SevenNet-l3i5 (machine-learned potential) gives tetragonal CaAl2Te4 (P4/nbm, no. 125) ((001) in-plane biaxial strain of -0.5%) a strain energy of 0.247 meV per atom and a mean in-plane stress (negative in compression) of -0.246 GPa. OFR2 predicts that SrSbBiO6 (P312) (-3% uniaxial strain along [11-20]) has a strain energy of 5.203 meV per atom and a uniaxial normal stress (compression negative) of -3.546 GPa. GFN1-xTB (tight binding) predicts that rock-salt VC (Fm-3m, no. 225) (+1.12% shear, axes [110] and [001]) has a strain energy of 0.351 meV per atom and a shear stress component of 1.092 GPa. LDA predicts that trigonal ordered Sc0.5In0.5N (P3m1, no. 156) (uniaxially strained by -4.5% along [1-100]) has a strain energy of 12.12 meV per atom and a uniaxial normal stress (compression negative) of -5.627 GPa. r2SCAN predicts that rhombohedral ordered Mg0.4Zn0.6Se0.8Te0.2 (R3m, no. 160) (uniaxially strained by -2.4% along [1-100]) has a strain energy of 2.893 meV per atom and a uniaxial normal stress (compression negative) of -1.499 GPa. PBEsol predicts that orthorhombic ordered InP0.75Sb0.25 (Amm2, no. 38) ((100) in-plane biaxial strain of +0.75%) has a strain energy of 1.095 meV per atom and a mean in-plane stress (negative in compression) of 0.845 GPa. r2SCAN predicts that tetragonal BeNaAgSiSe4 (I-4, no. 82) (uniaxially strained by -0.8% along [110]) has a strain energy of 0.117 meV per atom and a uniaxial normal stress (compression negative) of -0.207 GPa. SevenNet-0+D3(BJ) (machine-learned potential) predicts that MgCd2Zn2O5 (R3m) (-2% biaxial strain in the (10-10) plane) has a strain energy of 5.031 meV per atom and a mean in-plane stress (negative in compression) of -2.894 GPa. PBEsol predicts that tetragonal ordered AlP0.75As0.25 (P-4m2, no. 115) ((001) in-plane biaxial strain of -1%) has a strain energy of 1.633 meV per atom and a mean in-plane stress (negative in compression) of -1.254 GPa. GAM predicts that rhombohedral ordered Mg0.6Zn0.4O (R-3m, no. 166) ((0001) in-plane biaxial strain of +1.6%) has a strain energy of 4.661 meV per atom and a mean in-plane stress (negative in compression) of 5.113 GPa. TM predicts that tetragonal ordered Mg0.75Zn0.25O (P4/mmm, no. 123) (ε = -4.5% along [100], all other strain components zero) has a strain energy of 22.16 meV per atom and a uniaxial normal stress (compression negative) of -17.09 GPa. PET-MAD-S 1.6 (machine-learned potential) gives BaSrCuO2Se (I4/mmm) (+1% biaxial strain in the (001) plane) a strain energy of 2.417 meV per atom and a mean in-plane stress (negative in compression) of 2.016 GPa. optPBE-vdW gives tetragonal HgTe (P42/mnm, no. 136) ((001) in-plane biaxial strain of +1%) a strain energy of 0.954 meV per atom and a mean in-plane stress (negative in compression) of 0.394 GPa. PET-OMat-S (machine-learned potential) predicts that B19 NbPt (+3.6% shear, axes [010] and [001]) has a strain energy of 5.037 meV per atom and a shear stress component of 2.381 GPa. r2SCAN predicts that orthorhombic Ga2BP3 (Cmc21, no. 36) (ε = +1.5% along [010], all other strain components zero) has a strain energy of 2.670 meV per atom and a uniaxial normal stress (compression negative) of 3.314 GPa. GFN1-xTB (tight binding) gives zinc-blende GaAs (F-43m) (+3.6% uniaxial strain along [111], other dimensions held) a strain energy of 9.661 meV per atom and a uniaxial normal stress (compression negative) of 3.442 GPa.